When a sheet of InClBr2 [C2] (1 layer) is calculated with rVV10, the theoretical minimum vertical band gap is 2.846 eV. When a two-dimensional structure of Hf4ZrSe10 [#12] (1 layer) is calculated with GW (G0W0 from r2SCAN), the theoretical minimum vertical band gap is 2.575 eV.